Computed values

O-vacancy defect in a-InGaZnO4 cooled at 3 K ps⁻¹ (EF − E_CBM = 0, Δμ = 0 with respect to ½O2) was studied in HSE06 (relaxed in HSE06) (remark: a learned potential made the glass; not checked against measurements), where its standard deviation across samples of the minimum formation energy plus long-range diffusion barrier, charge +2 equals 0.18 eV.
Within HSE06 hybrid DFT, an O vacancy in amorphous In-Ga-Zn oxide (In:Ga:Zn = 5:1:6) (Fermi level at the conduction band minimum, against ½O2) (remark: a learned potential made the glass; not checked against measurements) is found to have a standard deviation across samples of the minimum formation energy plus long-range diffusion barrier, charge +2 of 0.30 eV.